Computed values

## orthorhombic HfZrB3 [Cmcm]
DFT (r2SCAN) results
mean imaginary part of the interband dielectric function from 800 to 2500 nm: 24

## monoclinic C6H8O3 [P21/c]
r2SCAN+rVV10 shifted to the HSE06 gap results
long-wavelength refractive index: 1.62
ε∞: 2.61
refractive index at a wavelength of 589 nm: 1.63
long-wavelength birefringence: 0.074
Δn at 589 nm: 0.078
constringence: 61

## orthorhombic Ta15Nb [Cmmm]
DFT (r2SCAN) results
mean Ta Bader volume: 18.1 Å³
mean Nb Bader volume: 16.9 Å³

## orthorhombic Ba8IrPd3 [C222]
DFT (r2SCAN) results
shear modulus μ: 7.8 GPa
elastic modulus (E): 20.1 GPa
negative ratio of transverse to axial strain: 0.28
crystal density: 4.92 g/cm^3
K: 15.1 GPa
universal anisotropy index (5G_V/GR + KV/KR − 6): 0.11

## tetragonal VMo14Cr [P4/mmm]
DFT (r2SCAN) results
formation energy: 0.01 eV per atom

## monoclinic Ba4PtAu2 [C2/m]
DFT (r2SCAN) results
DOS at EF with SOC: 0.43 per eV per atom

## hexagonal Y3Mg3RhAl2 [P-62m]
DFT (r2SCAN) results
intraband plasma frequency: 3.30 eV
Fermi-surface rms average of vF: 3.37 ×10⁵ m/s
resistivity–mean free path product (ρλ): 16.7 ×10⁻¹⁶ Ω m²
ωp,min: 3.07 eV
largest principal value of ωp: 3.73 eV
resistivity–mean free path product along the best axis: 12.9 ×10⁻¹⁶ Ω m²

## Mo15N16 [Cm]
DFT (r2SCAN) results
calculated band gap: 0.00 eV

## tetragonal TaW4Cr [P4/mmm]
DFT (r2SCAN) results
DOS at EF with SOC: 0.43 per eV per atom
SOC-corrected cohesive energy: 6.87 eV per atom

## beta-SrAl2O4 [P63]
DFT (r2SCAN) results
ratio of bulk to shear moduli (K/G): 1.90
longitudinal sound velocity vL: 6.50 km s⁻¹
shear wave velocity: 3.61 km s⁻¹
mean acoustic wave velocity: 4.02 km s⁻¹
Debye temperature: 500 K
minimum lattice thermal conductivity: 1.3 W/(m·K)

## CaPb3S4 [Cmmm]
r2SCAN+rVV10 results
formation energy: -1.11 eV per atom

## orthorhombic Ca2Al2Sn2O9 [Pbcn]
DFT (r2SCAN) results
3p-projected electron count per Al site in the occupied bands: 0.7
occupied Al 3p band centre relative to the VBM: -2.96 eV
5s-projected electron count per Sn site in the occupied bands: 0.7
occupied Sn 5s band centre relative to the VBM: -6.00 eV
5p-projected electron count per Sn site in the occupied bands: 0.9
occupied Sn 5p band centre relative to the VBM: -3.35 eV